Computed values

CsHgF4 (C2/c, #15) was studied in DFT (r2SCAN), where its volume equals 20 Å³/atom.
Within r2SCAN+U, NdMn2O5 (Pbam, #55) is found to have a mean electron effective mass of 5.60 m_e.
C20H15BrO3S (P21, #4) was studied in r2SCAN+rVV10, where its electron density of states mass equals 21 m_e, its effective density of conduction states at 300 K equals 2.5e+21 per cm³, its distance to the next conduction band equals 0.00 eV, its hole mass equals 11 m_e, its hole density of states mass equals 7.6 m_e and its effective density of valence states at 300 K equals 5.3e+20 per cm³.
Within r2SCAN+rVV10, Rb5KBi2 (P-6m2, #187) is found to have an energy above hull of 4 meV/atom, a cohesive energy of 1.76 eV/atom, a density of 3.74 g/cm³ and a formation energy with spin-orbit coupling of -0.482 eV/atom.
LiPuBr4 (P2/m, #10) was studied in hybrid DFT (HSE06), where its theoretical least direct gap equals 3.40 eV.
LaAu5Ga3 (Cmcm, #63) was studied in DFT (r2SCAN), where its plasma frequency equals 3.97 eV, its rms Fermi velocity equals 6.25 ×10⁵ m/s, its resistivity times mean free path equals 20.8 ×10⁻¹⁶ Ω m², its lowest plasma frequency equals 3.41 eV, its highest plasma frequency equals 4.89 eV and its resistivity times mean free path along best axis equals 13.8 ×10⁻¹⁶ Ω m².
Within r2SCAN+rVV10 shifted to the HSE06 gap, C14H14N2O4S (P-1, #2) is found to have a refractive index at long wavelengths of 1.81, an electronic permittivity of 3.28, a refractive index at 589 nm of 1.90, a birefringence at long wavelengths of 0.238, a birefringence at 589 nm of 0.327 and a Abbe number of 8.5.
Within DFT (r2SCAN), HfTi2Ni2 (P4/mbm, #127) is found to have an interband ε2 (0.5 eV) of 83, an interband ε2 (0.75 eV) of 72, an interband ε2 (1 eV) of 58, an interband ε2 (1.25 eV) of 45, an interband ε2 (1.5 eV) of 31 and an interband ε2 (2 eV) of 20.